First-principles data

compound	symmetry	system	theory	remark	result
TaIr<sub>3</sub>(110)/Gd<sub>3</sub>NbO<sub>7</sub>(100), lattice match 2	-	-	r2SCAN+rVV10 with HSE06 band edges	this method failed a lab check: a barrier's change between two metals on one substrate; 4f levels left out	electron Schottky barrier 0.764 eV; hole Schottky barrier 3.50 eV
InP(100)/hexagonal MoTe<sub>2</sub>(0001) stack	-	-	r2SCAN+rVV10 with HSE06 band edges	-	valence band lineup (InP measured from MoTe<sub>2</sub>) 0.228 eV; conduction band lineup (InP measured from MoTe<sub>2</sub>) 0.401 eV
Nb<sub>3</sub>GaC	Cmcm	-	r2SCAN	-	MCIA on AlN(0001) (mismatch ≤ 2%) 234 Å²; epitaxial strain on AlN(0001) (best simple match) 11.7 %
FeCo<sub>2</sub>Ge<sub>3</sub>	Cmmm	partner: sapphire(0001), face: (0 0 1)	PBEsol	-	work of adhesion W<sub>ad</sub> to α-Al₂O₃(0001) (PBEsol) 0.87 J m⁻²
BaAg<sub>2</sub>(011) covered by AuSn<sub>4</sub>(010)	-	-	r2SCAN+rVV10	-	work per unit area to separate the interface into two free surfaces 1.21 J m⁻²; shortest film–substrate distance 2.77 Å; work function of AuSn<sub>4</sub> minus that of BaAg<sub>2</sub> 1.92 eV
ordered Bi<sub>2</sub>Se<sub>1.5</sub>S<sub>1.5</sub>	Pmc2<sub>1</sub>	-	r2SCAN+D4	-	bulk elastic modulus 33 GPa
Fm-3m SrO(100) on F-43m GaSb(110)	-	-	r2SCAN+rVV10 with HSE06 band edges	-	valence band lineup (SrO measured from GaSb) -2.21 eV; conduction band lineup (SrO measured from GaSb) 1.95 eV
Pnnm Zr2Se(010) on Pnma LaAsTe(100)	-	-	r2SCAN+rVV10	-	shortest film–substrate distance 2.62 Å; interface dipole 1.61 eV
LaCrO₃(001) covered by rhombohedral LaAlO₃(10-14)	-	-	r2SCAN+rVV10	-	work per unit area to separate the interface into two free surfaces 3.77 J m⁻²; shortest film–substrate distance 1.90 Å; interface dipole -0.0396 eV
P63mc Ru7B3(0001) on Im-3m W(111)	-	-	r2SCAN+rVV10	-	work per unit area to separate the interface into two free surfaces 6.01 J m⁻²; shortest film–substrate distance 2.43 Å; work function of Ru<sub>7</sub>B<sub>3</sub> minus that of W 0.402 eV
CuGaS<sub>2</sub>(110) covered by ScTaO<sub>4</sub>(110)	-	-	r2SCAN+rVV10	-	work per unit area to separate the interface into two free surfaces 0.984 J m⁻²; shortest film–substrate distance 1.91 Å; interface dipole -0.943 eV
MnTe(10-10) covered by Sc<sub>2</sub>C(01-11)	-	-	r2SCAN+rVV10	this method failed a lab check: work of separation	work per unit area to separate the interface into two free surfaces 1.34 J m⁻²
Cu<sub>3</sub>Al(100) covered by Pd<sub>7</sub>Se<sub>2</sub>(001), lattice match 4	-	-	r2SCAN+rVV10	-	work per unit area to separate the interface into two free surfaces 2.56 J m⁻²; shortest film–substrate distance 2.34 Å; work function of Pd<sub>7</sub>Se<sub>2</sub> minus that of Cu<sub>3</sub>Al 0.0480 eV
W(110) on ZnF2(110) (rutile structure)	-	-	r2SCAN+rVV10	this method failed a lab check: a work of adhesion's change between two substrates	reversible work per unit area to separate the interface into two free surfaces 1.00 J m⁻²; effective work of adhesion min(W<sub>sep</sub>, 2γ_metal) 1.00 J m⁻²; angle of contact 138 degrees
ZnSe(110) covered by KSmS<sub>2</sub>(10-14)	-	-	r2SCAN+rVV10	-	work per unit area to separate the interface into two free surfaces 0.544 J m⁻²; shortest film–substrate distance 2.40 Å; interface dipole -1.20 eV
CsH(100)/hexagonal MoTe<sub>2</sub>(0001) stack	-	-	r2SCAN+rVV10 with HSE06 band edges	-	valence band lineup (CsH measured from MoTe<sub>2</sub>) 0.518 eV; conduction band lineup (CsH measured from MoTe<sub>2</sub>) 2.53 eV
Sr on SiGe(001)	-	-	r2SCAN with HSE06 band edges	-	electron Schottky barrier 0.597 eV; hole Schottky barrier 0.437 eV
Rh(111) on HfO2(210) (polar orthorhombic hafnia structure)	-	-	r2SCAN+rVV10	-	interface spacing 1.86 Å
Cu(110) covered by CoGe(100)	-	-	r2SCAN+rVV10	-	work per unit area to separate the interface into two free surfaces 3.72 J m⁻²; shortest film–substrate distance 2.51 Å; work function of CoGe minus that of Cu 0.160 eV
P4/mmm TiAl(001) on P63/mmc SrCuAs(10-10)	-	-	r2SCAN+rVV10	-	shortest film–substrate distance 2.41 Å; interface dipole 1.02 eV
I4/mmm Ba2ZnN2(110) on Pn-3m Cu2O(110)	-	-	r2SCAN+rVV10 with HSE06 band edges	-	valence band lineup (Ba<sub>2</sub>ZnN<sub>2</sub> measured from Cu<sub>2</sub>O) 0.543 eV; conduction band lineup (Ba<sub>2</sub>ZnN<sub>2</sub> measured from Cu<sub>2</sub>O) -0.225 eV
TiGa<sub>3</sub>(001) covered by Pt(100), lattice match 3	-	-	r2SCAN+rVV10	-	work per unit area to separate the interface into two free surfaces 5.67 J m⁻²; shortest film–substrate distance 2.63 Å; work function of Pt minus that of TiGa<sub>3</sub> 1.59 eV
Ca₃AsBr₃	Pm-3m, cubic	-	r2SCAN	-	ΔH<sub>f</sub> -2.05 eV atom⁻¹
monolayer GaSe stacked on monolayer phosphorene	-	-	HSE06 with r2SCAN's spin-orbit shift	-	theoretical band gap of phosphorene 1.55 eV; theoretical band gap of GaSe 2.98 eV